Computed values

r²SCAN predicts that Ag₂GeSeS₂ in Cmc2₁, no. 36 has a net magnetic moment μ of 0.00 μB/atom. r²SCAN predicts that double perovskite Ca₂NiWO₆ has a net magnetic moment μ of 0.00 μB/atom. r2SCAN+U predicts that Ca₁₆Cr₁₅AsO₄₈ in P-1, no. 2 (remark: the magnetic order is undecided) has a net magnetic moment μ of 0.01 μB/atom. r²SCAN predicts that Na2Cu4S3 in C2/m has a net magnetic moment μ of 0.00 μB/atom. r2SCAN+rVV10 gives SrSi₂B₂O₈ in P-1, no. 2 a net magnetic moment μ of 0.00 μB/atom. r²SCAN gives Ca₂CoNi₂As₃ in Immm, no. 71 (remark: the magnetic order is undecided) a net magnetic moment μ of 0.09 μB/atom. r2SCAN+rVV10 predicts that Bi₂SnS₄ in R-3m, no. 166 has a net magnetic moment μ of 0.00 μB/atom. r2SCAN+D4 gives Y2PI2 in R-3m a net magnetic moment μ of 0.00 μB/atom. r²SCAN gives Ag₈Cu₈Hg₈Ge₇VS₃₂ in I-4, no. 82 (remark: the magnetic order is undecided) a net magnetic moment μ of 0.02 μB/atom. r²SCAN predicts that potassium cyanate (KOCN) in Ima2, no. 46 has a net magnetic moment μ of 0.00 μB/atom. r2SCAN+rVV10 predicts that Sc₂BiSe in R-3m, no. 166 has a net magnetic moment μ of 0.00 μB/atom. GGA-PBEsol predicts that TlCu₄Se₃ in P4/mmm, no. 123 has a net magnetic moment μ of 0.00 μB/atom.